bond cleavage in isolated SnCl(NH2)2⁻ giving SnCl(NH2)⁻ + NH2 was studied in ωB97M-V//ωB97X-D3(BJ) (remark: not checked against measurements), where its dissociation energy (T = 0 K) equals 3.11 eV.